First-principles data

1. ordered InSe0.5S0.5, nanosheet, untwisted bilayer, S facing a hollow of the other layer: r2SCAN+D3(BJ) (remark: doubtful) electron affinity 4.3 eV
2. Fe2Co3Ni3 [P-4m2, #115]: PET-OMat-S (machine-learned potential) bulk elastic modulus 175 GPa
3. Co2Ni2Si3Ge [P1], 2 + 2 superlattice: DFT-PBE theoretical density 6.594 g/cc, mean nearest-neighbour distance 2.292 Å, cell length a 5.279 Å, b 5.883 Å, lattice parameter c 6.359 Å, mean bond length at the Ni site for 10-fold coordination 2.535 Å
4. HfZrTi2Si2Ge2 [Pm], 1 + 1 superlattice: PET-OMAD-S (machine-learned potential) polycrystalline shear modulus in the Voigt-Reuss-Hill approximation 80.54 GPa, VRH Young's modulus 201.7 GPa, frequency of the highest optical mode at Γ in the computed cell 417.5 cm^-1, ν_VRH 0.252, aggregate compressional wave velocity VP 5.799 km/s, polycrystalline shear wave velocity 3.340 km/s
5. ordered Hf0.25Zr0.25Ti0.5Si [Pm, #6], 1/1 superlattice: PET-OMat-S (machine-learned potential) atomic volume 16 Å³/atom
6. rock salt aluminum arsenide: DFT (LDA) formation energy from the elements -0.3 eV/atom; vs observed: AlAs (zincblende, F-43m): formation enthalpy -116.3 kJ/mol (300 K)
7. ordered In0.5Ga0.5S, nanosheet, bilayer, 0° twist, S atop S: DFT (LDA) (remark: doubtful) electron affinity 4.6 eV
8. ScGaO3 [P63/mmc]: WC effective mass of electrons 0.36 m0